Simulation summary

* diamond cubic Si [Fd-3m], interstitial Hf, in the lowest form on its migration path: r2SCAN (remark: this method missed its lab check) relaxation volume of the defect with charge +1, electron chemical potential at the VBM 13.8 Å3, V_rel (q = +1, EF = CBM) 11.0 Å3
* 4H-SiC [P63mc], interstitial C, in its lowest form at each charge: HSE06 (remark: not checked against measurements) relaxation volume of the defect with charge +2, electron chemical potential at the VBM 11.1 Å3, V_rel (q = +2, EF = CBM) 11.8 Å3, slope of defect formation energy vs. (001) biaxial tensile strain, charge state +2, Fermi level at VBM -375 meV/%, lowest slope of formation energy vs. tensile strain among defect orientations, uniaxial stress along [100], charge +2, Fermi level at the valence band maximum -172 meV/%, strain coefficient of the formation energy (tension positive) for uniaxial loading along [100] with free lateral relaxation, most positive over orientations, charge +2, Fermi level at EV -101 meV/%